rock-salt hafnium nitride, (0 0 1) surface plane, 9.0 Å film by PBEsol → surface energy 1.8 J/m2
In8AlGaSb10 (Cm) by PBE → calculated band gap 0.0 eV
alpha-germanium telluride, (11$\bar{2}$0) surface plane, 8.3 Å film by PBEsol → mean distance to the nearest neighbour 2.773 Å, distance between the film's outermost nuclei 6.467 Å, shortest distance between two atoms 2.772 Å
Ti$_{2}$SiGeO$_{8}$ (Immm) by SevenNet-l3i5 (machine-learned potential) → volume 10 Å³/atom